Simulation summary

With r2SCAN+rVV10, we obtain for the (010) surface of Ba<sub>2</sub>GaSbS<sub>5</sub> (space group Pnma, #62) a surface energy per unit area of 0.52 J/m^2.
With PBEsol, we obtain for LaCo<sub>2</sub>Ga (space group Pmma, #51) a D<sub>calc</sub> of 8.02 g/cm3, a decomposition energy (negative if stable) of 46 meV per atom and a Fermi-level density of states of 1.39 per eV per atom.
With derived from DFT (r2SCAN), we obtain for Cu2CdSiS4 (space group Pmn21) a r²SCAN bandgap before the G₀W₀ correction of 1.41 eV.
With r2SCAN, we obtain for MnNi7 (space group Fm-3m) a formation energy per atom of -0.08 eV/atom.
Calculations on the (101) surface of Li<sub>3</sub>RhAl<sub>4</sub> (space group I4/mmm, #139) with r2SCAN yield a vacuum work function of 3.26 eV.
Calculations on Y<sub>3</sub>N<sub>2</sub> (space group R-3m, #166) with r2SCAN yield a D<sub>calc</sub> of 5.29 g/cm3, a decomposition energy (negative if stable) of 31 meV per atom, a cohesive energy per atom of 5.92 eV/atom and a Fermi-level density of states of 0.40 per eV per atom.
With r2SCAN, we obtain for V<sub>3</sub>GaC (space group Cmcm, #63) a bulk modulus of 195 GPa.
Calculations on the (001) surface of NaAgF4 (space group I4/mcm) with r2SCAN yield a surface energy per unit area of 0.49 J/m^2.
With r2SCAN+rVV10, we obtain for nepheline (KNa<sub>3</sub>Al<sub>4</sub>Si<sub>4</sub>O<sub>16</sub>) a formation energy per atom of -3.02 eV/atom.
With r2SCAN, we obtain for Co<sub>2</sub>Ni<sub>5</sub> (space group C2/m, #12) a magnetic moment per atom of 1.05 Bohr magnetons per atom.
Calculations on Ba5Cr5O14 (space group P-3m1) with r2SCAN+U yield a rigidity modulus of 55 GPa and a Young's modulus E of 141 GPa.
Calculations on the (010) surface of Ca<sub>3</sub>CdO<sub>4</sub> (space group Cmmm, #65) with r2SCAN yield a surface energy per unit area of 0.78 J/m^2.